Na2PbMnBr6 [R3], neutral Na vacancy (site 2 of 2), 30-atom cell, from the pure elements by r²SCAN+rVV10 (remark: doubtful: it includes the strain energy of another functional's geometry) => formation energy 3.97 eV
Mg3Pt3Al2 intermetallic [P6_3/mcm], neutral interstitial Pt, 32-atom supercell, elemental reference states by r²SCAN+rVV10 (remark: doubtful: it includes the strain energy of another functional's geometry) => formation energy 0.00 eV
In5AlPSb5 [P1], neutral Al-on-In antisite (site 1 of 5), 36-atom cell, from the pure elements by DFT-HSE06 (remark: doubtful: it includes the strain energy of another functional's geometry) => formation energy -0.30 eV
SrCaSn intermetallic [P31m], neutral missing Sn atom (next to 6 Ca and 3 Sr), 27-atom supercell, elemental reference states by AM05 (remark: doubtful: it includes the strain energy of another functional's geometry) => formation energy 3.57 eV
TiNbAu intermetallic [P4/nmm], neutral Nb-on-Ti antisite, 24-atom supercell, elemental reference states by DFT-PBEsol => formation energy 0.53 eV
magnesium lead tin selenide MgPbSn4Se6 [P2/m], neutral missing Sn atom (site 2 of 2), 24-atom supercell, elemental reference states by MS-B86bl => formation energy 0.45 eV
lanthanum yttrium lutetium oxide La2YLuO6 [P2_1/c], neutral missing Y atom, 40-atom supercell, elemental reference states by r²SCAN+D3(BJ)-ATM => formation energy 14.00 eV
Cd3Zn2SSe4 [Cm], neutral Se interstitial, 30-atom cell, from the pure elements by DFT-HSE06 (remark: doubtful: it includes the strain energy of another functional's geometry) => formation energy 1.89 eV
Ti4RhCo intermetallic [P4/mmm], neutral Rh-on-Co antisite, 24-atom supercell, elemental reference states by DFT-PBEsol => formation energy -0.92 eV
potassium indium bromide K3In2Br5 [I4/mmm], neutral missing K atom (site 2 of 2), 30-atom supercell, elemental reference states by r²SCAN+rVV10 (remark: doubtful: it includes the strain energy of another functional's geometry) => formation energy 3.58 eV
CdZn5SSe5 [P3m1], neutral Se vacancy (site 2 of 5), 36-atom cell, from the pure elements by DFT-PBEsol => formation energy 3.53 eV
TaW3S7Se [Pm], neutral Cu interstitial, 24-atom supercell, elemental reference states by rVV10 => formation energy 0.19 eV